DFT results

## amorphous InGaZnO4 generated with a cooling rate of 3 K/ps, Ga atom (bonded to 4 O; 3.85 Å from the defect) at an O vacancy (charge +2; the missing O was bonded to 1 In, 1 Ga and 2 Zn; nearest metals Zn at 2.1 Å, Zn at 2.3 Å, In at 2.5 Å, Zn at 3.0 Å and Ga at 3.1 Å)
LAK on r2SCAN geometries results
remark: such values missed their lab check; a learned potential made the glass; includes a lasting rearrangement of the glass
gallium-71 quadrupolar coupling C_Q: 7.4 MHz

## amorphous SiO2 with 4.1 OH per nm², etch step (*O)2SiF2 + HCOOH(g) → (*O)SiF2(OCHO) + *OH (HCOOH breaking the Si-O back bond; once the site has reacted with 1 HF), at the Si that starts bonded to F at 1.57, F at 1.58, O at 1.60 and O at 1.61 Å, whose 1.61 Å bond breaks, 1.45 nm² cell
HSE06-D3(BJ)//r2SCAN+rVV10 results
remark: not checked against measurements; one patch of a glass that a learned potential made; one site of one small amorphous model; the surface is metastable, as it has a lower form
E_ads of the reactant (negative if bound): -0.68 eV
energy of the product state with respect to the non-interacting reactants: 0.16 eV
energy of reaction from isolated reactants to product at the most favorable site sampled: -0.25 eV